crystal	symmetry	method	result
Ba<sub>5</sub>Sb<sub>3</sub>F	I4/mcm	r²SCAN+rVV10	electron DOS mass m<sub>de</sub> 0.43 m_0; N<sub>c</sub> at 300 K 7.1e+18 cm⁻³; splitting between the lowest and second-lowest conduction bands 0.22 eV; m<sub>h</sub>* 0.64 m_0; effective hole mass for density of states calculations 1.2 m_0; 300 K effective density of valence-band states N<sub>V</sub> 3.2e+19 cm⁻³
TlEuW<sub>2</sub>O<sub>8</sub>	C2/c	r2SCAN	electron DOS mass m<sub>de</sub> 8.0 m_0; N<sub>c</sub> at 300 K 5.7e+20 cm⁻³; energy separation to the next conduction band of the same spin 0.00 eV; exchange splitting between the conduction band minima of the two spin channels 3.27 eV; m<sub>h</sub>* 2.2 m_0; effective hole mass for density of states calculations 1.8 m_0
MgTe	Pm-3n	r²SCAN+rVV10	electron DOS mass m<sub>de</sub> 0.27 m_0; N<sub>c</sub> at 300 K 3.5e+18 cm⁻³; splitting between the lowest and second-lowest conduction bands 0.48 eV; m<sub>h</sub>* 0.53 m_0; effective hole mass for density of states calculations 5.5 m_0; 300 K effective density of valence-band states N<sub>V</sub> 3.2e+20 cm⁻³
orthorhombic NdClF2	Cmcm	r2SCAN	electron DOS mass m<sub>de</sub> 1.0 m_0; N<sub>c</sub> at 300 K 2.5e+19 cm⁻³; splitting between the lowest and second-lowest conduction bands 0.41 eV; m<sub>h</sub>* 2.6 m_0; effective hole mass for density of states calculations 8.9 m_0; 300 K effective density of valence-band states N<sub>V</sub> 6.7e+20 cm⁻³
orthorhombic SrH<sub>2</sub>	-	r2SCAN	electron DOS mass m<sub>de</sub> 1.7 m_0; N<sub>c</sub> at 300 K 5.3e+19 cm⁻³; splitting between the lowest and second-lowest conduction bands 0.00 eV; m<sub>h</sub>* 2.7 m_0; effective hole mass for density of states calculations 4.2 m_0; 300 K effective density of valence-band states N<sub>V</sub> 2.2e+20 cm⁻³
MgV<sub>2</sub>Ir<sub>3</sub>Sb<sub>3</sub>	Cc	r2SCAN	electron DOS mass m<sub>de</sub> 1.0 m_0; N<sub>c</sub> at 300 K 2.5e+19 cm⁻³; splitting between the lowest and second-lowest conduction bands 0.37 eV; m<sub>h</sub>* 2.1 m_0; effective hole mass for density of states calculations 5.0 m_0; 300 K effective density of valence-band states N<sub>V</sub> 2.8e+20 cm⁻³
Zn2Si2AsP3	C2	r2SCAN	electron DOS mass m<sub>de</sub> 0.75 m_0; N<sub>c</sub> at 300 K 1.6e+19 cm⁻³; splitting between the lowest and second-lowest conduction bands 0.18 eV; m<sub>h</sub>* 0.40 m_0; effective hole mass for density of states calculations 0.49 m_0; 300 K effective density of valence-band states N<sub>V</sub> 8.5e+18 cm⁻³
K<sub>4</sub>TlY<sub>3</sub>O<sub>8</sub>	R-3m	r2SCAN	electron DOS mass m<sub>de</sub> 0.43 m_0; N<sub>c</sub> at 300 K 7.1e+18 cm⁻³; splitting between the lowest and second-lowest conduction bands 2.43 eV; m<sub>h</sub>* 2.1 m_0; effective hole mass for density of states calculations 4.8 m_0; 300 K effective density of valence-band states N<sub>V</sub> 2.7e+20 cm⁻³
MnIn2IO8	Cmmm	r2SCAN	electron DOS mass m<sub>de</sub> 0.37 m_0; N<sub>c</sub> at 300 K 5.8e+18 cm⁻³; energy separation to the next conduction band of the same spin 0.80 eV; m<sub>h</sub>* 9.5 m_0; effective hole mass for density of states calculations 8.5 m_0; 300 K effective density of valence-band states N<sub>V</sub> 6.2e+20 cm⁻³
Sr<sub>2</sub>Al<sub>2</sub>GeO<sub>7</sub>	P2<sub>1</sub>	r2SCAN	electron DOS mass m<sub>de</sub> 0.45 m_0; N<sub>c</sub> at 300 K 7.5e+18 cm⁻³; splitting between the lowest and second-lowest conduction bands 1.97 eV; m<sub>h</sub>* 7.1 m_0; effective hole mass for density of states calculations 7.6 m_0; 300 K effective density of valence-band states N<sub>V</sub> 5.3e+20 cm⁻³
SmPS	Pnma	r2SCAN	electron DOS mass m<sub>de</sub> 0.33 m_0; N<sub>c</sub> at 300 K 4.8e+18 cm⁻³; splitting between the lowest and second-lowest conduction bands 0.35 eV; m<sub>h</sub>* 1.9 m_0; effective hole mass for density of states calculations 2.7 m_0; 300 K effective density of valence-band states N<sub>V</sub> 1.1e+20 cm⁻³
Tl<sub>2</sub>VCl<sub>3</sub>F	Immm	r²SCAN+U+rVV10	electron DOS mass m<sub>de</sub> 1.2 m_0; N<sub>c</sub> at 300 K 3.2e+19 cm⁻³; energy separation to the next conduction band of the same spin 0.65 eV; m<sub>h</sub>* 39 m_0; effective hole mass for density of states calculations 24 m_0; 300 K effective density of valence-band states N<sub>V</sub> 2.9e+21 cm⁻³